First-principles data

With DFT-PBEsol, we obtain for Sc2InGaO6 (Cm) a lattice parameter a of 13.00 Å, a cell length b of 3.233 Å, a lattice constant c of 6.149 Å, a mass per unit volume of 4.889 g cm⁻³, an average nearest-neighbour interatomic distance of 1.962 Å and a β (conventional cell) of 103.2 °.
With DFT-PBEsol, we obtain for cubic perovskite SrCoO3 (Pm-3m) (+1% biaxial strain in the (111) plane) a lattice parameter a of 3.800 Å, a mass per unit volume of 5.889 g cm⁻³, an average nearest-neighbour interatomic distance of 2.054 Å, a d_min(Co–first shell) of 1.900 Å, a distance from cobalt to the furthest atom in its first coordination sphere of 1.900 Å and a lattice strain perpendicular to the (111) planes of -0.658 %. Experimentally, unstrained SrCoO3 (cubic perovskite, Pm-3m) has a = 3.829 Å. Experimentally, unstrained SrCoO3 (perovskite, Pm-3m) has a density of 5.605 g/cm³ (from unit-cell volume).
With DFT-r2SCAN, we obtain for LaYLu2O6 (Pm) (uniaxial [100] strain of +1%) a lattice parameter a of 5.921 Å, a cell length b of 3.635 Å, a lattice constant c of 6.501 Å, a mass per unit volume of 7.997 g cm⁻³, an average nearest-neighbour interatomic distance of 2.240 Å and a d_min(Lu–first shell) of 2.117 Å.
Calculations on GaAlNP (R3m) (pressure: 6 GPa) with DFT-PBE yield a lattice parameter a of 3.477 Å, a lattice constant c of 17.32 Å, a mass per unit volume of 3.892 g cm⁻³, an average nearest-neighbour interatomic distance of 2.020 Å, a d_min(Ga–first shell) of 2.088 Å and a distance from gallium to the furthest atom in its first coordination sphere of 2.313 Å.
Calculations on spinel MgIn2O4 (Fd-3m) (pressure: 10 GPa) with DFT-PBEsol yield a lattice parameter a of 8.772 Å, a mass per unit volume of 6.257 g cm⁻³ and an average nearest-neighbour interatomic distance of 2.022 Å. In experiments on MgIn2O4 (spinel, Fd-3m) at ambient pressure, a = 8.81 Å.
Calculations on Nb3AsP2 (C2) (+2.4% biaxial strain in the (100) plane) with DFT-r2SCAN yield a lattice parameter a of 4.749 Å, a cell length b of 11.83 Å, a lattice constant c of 7.721 Å, a mass per unit volume of 6.746 g cm⁻³, an average nearest-neighbour interatomic distance of 2.562 Å and a distance from arsenic to the furthest atom in its first coordination sphere of 2.667 Å.
Calculations on La2FeScO6 (P4/mmm) (pressure: 5 GPa) with DFT-PBEsol yield a lattice parameter a of 3.905 Å, a lattice constant c of 7.684 Å, a mass per unit volume of 6.727 g cm⁻³, an average nearest-neighbour interatomic distance of 2.063 Å, a d_min(Fe–first shell) of 1.829 Å and a distance from iron to the furthest atom in its first coordination sphere of 1.952 Å.
With DFT-PBE, we obtain for Sr2TiRuO6 (P4/mmm) a lattice parameter a of 5.614 Å, a lattice constant c of 3.889 Å, a mass per unit volume of 5.693 g cm⁻³ and an average nearest-neighbour interatomic distance of 2.120 Å.
With DFT-PBEsol, we obtain for BaSrTi2O6 (P4/mmm) a lattice parameter a of 3.941 Å, a lattice constant c of 7.877 Å, a mass per unit volume of 5.655 g cm⁻³, an average nearest-neighbour interatomic distance of 2.121 Å, a d_min(Ba–first shell) of 2.787 Å and a distance from barium to the furthest atom in its first coordination sphere of 2.833 Å.
Calculations on Pb7S4Se3 (R-3m) with DFT-PBEsol yield a lattice parameter a of 4.230 Å, a lattice constant c of 72.52 Å, a mass per unit volume of 8.050 g cm⁻³, an average nearest-neighbour interatomic distance of 2.979 Å, a d_min(S–first shell) of 2.956 Å and a distance from sulfur to the furthest atom in its first coordination sphere of 2.960 Å.
Calculations on Pt3PdGeSi3 (Pm) (ε_biax = +3% in the (100) plane) with DFT-PBEsol yield a lattice parameter a of 5.455 Å, a cell length b of 3.717 Å, a lattice constant c of 6.166 Å, a mass per unit volume of 11.27 g cm⁻³, an average nearest-neighbour interatomic distance of 2.438 Å and a d_min(Pd–first shell) of 2.427 Å.
With DFT-PBEsol, we obtain for an ultrathin sheet of Ge2P2Te a lattice parameter a of 3.600 Å, an average nearest-neighbour interatomic distance of 2.422 Å, a z_max − z_min of the atomic positions of 7.668 Å, a d_min(Te–first shell) of 2.772 Å and a distance from tellurium to the furthest atom in its first coordination sphere of 2.772 Å.